| Crystal | System | Theory | Remark | Result |
|---|---|---|---|---|
| aqueous oxidation of the Si-Si bond of SiH(OH)-SiH2 in the ring SiH(OH)(SiH2)3 (a cluster model of amorphous silicon) by H2O2 | multistep oxidation in 1 M etchant with 3 extra explicit solvent waters | ωB97M-V/SMD//B3LYP-D4 | this method missed its lab check; the change with temperature is unreliable | Gibbs energy barrier at 80 °C (largest rise from the reactants or any minimum reached first) 91.3 kJ/mol; log10 of the Eyring rate per bond in s⁻¹ (80 °C, 1 mol/L of etchant) -0.6 |
| the aqueous cleavage of the Si-N bond of Si(CH3)2(NH2)-NHSiH3 (a cluster model of SiCN) by HF with H3PO4 | 3 further explicit waters, etchant at 1 mol/L, its parts already together, associative path | ωB97M-V/SMD//B3LYP-D4 | this method missed its lab check; the change with temperature is unreliable; ωB97M-V's Si-N barriers are far below those from measured etch rates | Gibbs energy barrier at 80 °C (largest rise from the reactants or any minimum reached first) 29.6 kJ/mol; log10 of the Eyring rate per bond in s⁻¹ (80 °C, 1 mol/L of preassociated etchant) 8.5; Gibbs energy barrier at 160 °C (largest rise from the reactants or any minimum reached first) 31.3 kJ/mol; log10 of the Eyring rate per bond in s⁻¹ (160 °C, 1 mol/L of preassociated etchant) 9.2 |
| breaking of the Ge-O bond in a cluster model of GeO2, Ge(OH)3-OGe(OH)3, on reaction with HF in the aqueous phase | explicit solvation by 6 further H2O, 1 mol dm⁻³ etchant, by an associative mechanism | ωB97M-V/SMD//B3LYP-D4 | this method missed its lab check; the change with temperature is unreliable | Gibbs energy barrier at 80 °C (largest rise from the reactants or any minimum reached first) 33.3 kJ/mol; log10 of the Eyring rate per bond in s⁻¹ (80 °C, 1 mol/L of etchant) 7.9 |
| F⁻ attack on SiH(SiH3)(OH)–H (molecular model of silicon) in water with rupture of the Si–H bond | explicit solvation by 3 further H2O, 1 mol dm⁻³ etchant, by an associative mechanism | ωB97M-V/SMD//B3LYP-D4 | this method missed its lab check; the change with temperature is unreliable | Gibbs energy barrier at 80 °C (largest rise from the reactants or any minimum reached first) 96.3 kJ/mol; log10 of the Eyring rate per bond in s⁻¹ (80 °C, 1 mol/L of etchant) -1.4 |
| Si-C scission of SiF3-C2H5 by F⁻ in water, modelling a low-k film before or after plasma exposure | explicit solvation by 3 further H2O, 1 mol dm⁻³ etchant, by an associative mechanism | ωB97M-V/SMD//B3LYP-D4 | this method missed its lab check; the change with temperature is unreliable | Gibbs energy barrier at 80 °C (largest rise from the reactants or any minimum reached first, even off the path) 135.0 kJ/mol; log10 of the Eyring rate per bond in s⁻¹ (80 °C, 1 mol/L of etchant) -7.1 |
| aqueous-phase Si–C bond cleavage by H2O in a Si(OH)3-CH3 cluster model of low-k organosilicate glass | in neat water with 4 additional explicit waters, direct route without adduct formation | ωB97M-V/SMD//B3LYP-D4 | this method missed its lab check; the change with temperature is unreliable | Gibbs energy barrier at 80 °C (largest rise from the reactants or any minimum reached first) 218.4 kJ/mol; log10 of the Eyring rate per bond in s⁻¹ (80 °C, in pure water) -19.4; Gibbs energy barrier at 160 °C (largest rise from the reactants or any minimum reached first) 234.8 kJ/mol; log10 of the Eyring rate per bond in s⁻¹ (160 °C, in pure water) -15.4 |
| HF-assisted H2O2 oxidation of the Si–H bond in Si(SiH3)F2-H in water (Si cluster model) | +3 explicit H2O, [preassociated etchant] = 1 M, stepwise oxidation | ωB97M-V/SMD//B3LYP-D4 | this method missed its lab check; the change with temperature is unreliable | Gibbs energy barrier at 80 °C (largest rise from the reactants or any minimum reached first) 94.6 kJ/mol; log10 of the Eyring rate per bond in s⁻¹ (80 °C, 1 mol/L of preassociated etchant) -1.1 |
| aqueous cleavage of the Si-N bond of Si(OPO(OH)2)(OH)2-NHSiH3 (a cluster model of nitride in phosphoric acid) by HF with H3PO4 | 1 M pre-complexed etchant, +3 explicit H2O, associative route | ωB97M-V/SMD//B3LYP-D4 | this method missed its lab check; the change with temperature is unreliable; ωB97M-V's Si-N barriers are far below those from measured etch rates | Gibbs energy barrier at 80 °C (largest rise from the reactants or any minimum reached first, even off the path) 63.9 kJ/mol; log10 of the Eyring rate per bond in s⁻¹ (80 °C, 1 mol/L of preassociated etchant) 3.4; Gibbs energy barrier at 160 °C (largest rise from the reactants or any minimum reached first, even off the path) 64.4 kJ/mol; log10 of the Eyring rate per bond in s⁻¹ (160 °C, 1 mol/L of preassociated etchant) 5.2 |